DFT results

| Formula | Case | Functional | Remark | Result |
|---|---|---|---|---|
| nitrogen-vacancy–fluorine complex near the interface of Si3N4-capped polar GaN | GaN(0001)/a-Si3N4, Ga face, interface 1, distance 5.1 Å into a-Si3N4 | HSE | one site in one model; includes a wider rearrangement of the stack; this method missed its lab check | trap energy ET − EV for the +2/0 transition, with respect to the GaN valence band 3.10 eV |
| single aluminum vacancy near the interface of fully strained Al0.25Ga0.75N on (0001)-oriented GaN | d = 6.1 Å into Al0.25Ga0.75N from interface 2, (000-1) N-face of GaN abutting Al0.25Ga0.75N, NN: 4 N | HSE | one site in one model; the defect moves or rebonds away from this site; this method missed its lab check | trap energy ET − EV for the +3/0 transition, with respect to the GaN valence band 0.83 eV; trap depth below the GaN conduction band edge, +3/0 transition 2.38 eV; trap energy ET − EV for the +3/0 transition, with respect to the Al0.25Ga0.75N valence band 1.10 eV; trap depth below the Al0.25Ga0.75N conduction band edge, +3/0 transition 2.61 eV |
| Ga on Si's site near the interface of SiO2 on the polar faces of GaN | 3.5 Å into the amorphous SiO2 from interface 1, the Ga face, (0001), of GaN against SiO2, at a site bonded to 4 O | HISS | one site in one model; the same calculation in HSE06 missed its lab check | trap energy ET − EV for the 0/-1 transition, with respect to the GaN valence band 0.90 eV |
| N-vacancy defect near the interface between HfO2 and GaN(0001) | 1.5 Å from the HfO2/Ga-face GaN(0001) interface (interface 1), on the GaN side | TASK | one site in one model; a metastable level in HSE06; the defect moves or rebonds away from this site; includes a wider rearrangement of the stack; the same calculation in HSE06 missed its lab check | trap energy ET − EV for the +3/+2 transition, with respect to the GaN valence band 1.19 eV; trap energy ET − EV for the +2/+1 transition, with respect to the GaN valence band 1.09 eV |
| V_O–2H complex near the Al2O3/GaN(0001) interface | GaN(0001)/a-Al2O3, Ga face, interface 1, distance 4.8 Å into a-Al2O3 | TASK | one site in one model; a metastable level in HSE06; the passivant doesn't stay bonded at the defect; a nearby site is lower; a lower state of another sort isn't counted; the same calculation in HSE06 missed its lab check | trap energy ET − EV for the +4/+3 transition, with respect to the GaN valence band 1.87 eV |
| N vacancy with added F near the Al2SiO5/GaN(0001) interface | 1.5 Å from the Al2SiO5/Ga-face GaN(0001) interface (interface 1), on the GaN side | HISS | one site in one model; its depth differs with its charge; the same calculation in HSE06 missed its lab check | trap energy ET − EV for the +2/0 transition, with respect to the GaN valence band 2.77 eV |
| near-interface H interstitial at coherently strained Al0.5Ga0.5N on GaN(0001) | 6.3 Å into Al0.5Ga0.5N from interface 1, Ga-face (0001) GaN against Al0.5Ga0.5N, bonded to 1 Ga + 1 N at charge +1 and to 2 Al + 1 Ga at charge -1 | TASK | one site in one model; its depth differs with its charge; the same calculation in HSE06 missed its lab check | trap energy ET − EV for the +1/-1 transition, with respect to the GaN valence band 2.37 eV |